DFT results

InGaZnO4 (amorphous), Zn atom (with a share of the trapped electrons; neighbours O at 1.99, 2.00 and 2.18 Å; nearest metal Ga at 2.51 Å; 1.81 Å from the defect) at an O vacancy (charge 0; the missing O was bonded to 1 In, 1 Ga and 2 Zn; nearest metals Ga at 1.7 Å, Zn at 1.8 Å, Zn at 2.3 Å, In at 2.4 Å and Zn at 3.2 Å); LAK ΔSCF on r2SCAN geometries (remark: not checked against measurements; a learned potential made the glass); Zn 2p binding energy relative to the average for zinc in the defect-free film -0.22 eV